Computed values

At the mTASK level, ZnS (space group P63/mmc) shows a calculated band gap of 2.59 eV. As measured, ZnS (phase not stated) has a band gap of 3.68 eV (bulk, approximate value).

At the DFT-HSE06 level, Hf4AuCu2Ga (space group #166) shows a lowest optical phonon at the zone centre (negative if imaginary) of 58.72 cm⁻¹.

According to r2SCAN+SOC, Ba2RuHgN (space group #123) has an energy of formation of -0.52 eV/atom.

According to DFT-PBEsol, SrCd2F6 (space group #12) has an energy of formation of -2.70 eV/atom.

At the DFT-HSE06 level, LaMn12 (space group I4/mmm) shows a net moment of 3.63 μB/atom.

According to PET-OMat-S (machine-learned potential), InSnP (space group #107) has an energy of formation of 0.13 eV/atom.

According to HLE17, C2H4N2O2 (space group #14) (pressure: 6 GPa) (remark: doubtful) has a hole mass (harmonic mean over directions) of 2.893 m_e.

According to DFT-HSE06, SrLaRu2Si2 (space group P4mm) has an elastic constant C33 of 20.57 GPa, an elastic constant C44 of 28.43 GPa, a Poisson's ratio (Hill average) of 0.169, a longitudinal speed of sound in a polycrystal of 4.000 km/s, a transverse speed of sound in a polycrystal of 2.524 km/s and an elastic Debye temperature of 291.8 K.

According to DFT-HSE06, Y3LuC3 (space group #9) (remark: doubtful: it includes the strain energy of another functional's geometry) has an energy of formation of -0.38 eV/atom.

At the DFT-PBEsol level, Pd5Li (space group #65) shows a density of states within about 0.2 eV of the Fermi level of 1.134 states/eV per atom.

According to r2SCAN+D3(BJ), C18H12IN3O3 (space group P-1) (remark: doubtful) has a hole mass (harmonic mean over directions) of 4.799 m_e.

According to HISS+SOC, Ag2NiAu (space group #123) (pressure: 4.5 GPa) has a volume of 15.1 Å³/atom.

At the DFT-r2SCAN level, MgFePd6 (space group #123) (-1% biaxial strain parallel to (001)) shows a net moment of 0.58 μB/atom.

According to SevenNet-0 (machine-learned potential), MgGa2SnO6 (space group R3) has a volume of 10.9 Å³/atom.

At the DFT (LDA) level, NiCuGaAl (space group #216) shows a density of states within about 0.2 eV of the Fermi level of 0.220 states/eV per atom and a mean Fermi velocity of 10.89 10⁵ m/s.

At the DFT-PBEsol level, NaMnPO5 (space group P-1) (+4.5% shear strain between [001] and [010]) shows a net moment of 0.00 μB/atom.